Simulation summary

* 4H-SiC [P63mc], Hg on Si's site, 4H polytype, charge +1, spin 3/2, on the hexagonal site of Si, about C3v symmetry, nucleus: C with 3 Si at 1.86 Å and 1 Hg at 2.19 Å, with the most spin, mean of 4 alike: HSE06 isotropic ¹³C hyperfine coupling constant 10.0 MHz, ¹³C anisotropic hyperfine parameter b (A∥ = a + 2b) 12.6 MHz, net spin within the atom's Voronoi cell 0.440 electrons, atomic s spin population ρ_s (PAW sphere) 0.012 electrons, p contribution to the site's PAW-sphere spin magnetisation 0.238 electrons
* cubic diamond (C), Fe on a lattice site, charge -1, spin 1/2, about C3v symmetry, nucleus: C with 4 C at 1.49 to 1.55 Å, 2.64 Å from the atom with the most spin, mean of 3 alike: DD-PBE0 on HSE06 geometries isotropic ¹³C hyperfine coupling constant 16.8 MHz, ¹³C anisotropic hyperfine parameter b (A∥ = a + 2b) 1.85 MHz, net spin within the atom's Voronoi cell 0.019 electrons